First-principles data

compound & case & theory & remark & result \\
\hline
gas-phase ion-pair formation e⁻ + SiH2(OMe2) → SiH(OMe2)⁺ + H⁻ + e⁻ & - & r2SCAN-D4//ωB97X-D3(BJ) & not checked against measurements & 0 K thermochemical threshold energy 8.62 eV \\
N on O's site in amorphous In-Zn oxide (In:Zn = 5:1) & at an O site originally bonded to Zn at 2.04 Å, In at 2.27 Å, In at 2.32 Å, In at 2.43 Å, In at 2.53 Å & HISS & a learned potential made the glass; not checked against measurements, and a related check on crystals missed; a single hole may be bound too weakly; one site in one model & effective electron correlation energy (U) -0.07 eV \\
gas-phase reaction AlBr2I → AlBrI + Br & - & a collision-limit estimate on CCSD(T)//PBE0-D3(BJ) with Lindemann falloff & not checked against measurements & common logarithm of an upper bound to k in s⁻¹ at 300 °C, N2 bath gas at 100 Pa -23.0 \\
reactant complex of the gas-phase ligand exchange Sc(MeCp)3 + AlH3 → ScH(MeCp)2 + AlH2(MeCp) & singlet & ωB97X-D3(BJ) & - & ΔS(298 K, 1 bar) relative to separated reactants -138.6 J/(mol K); q_Hirshfeld (first reactant fragment) 0.35 e \\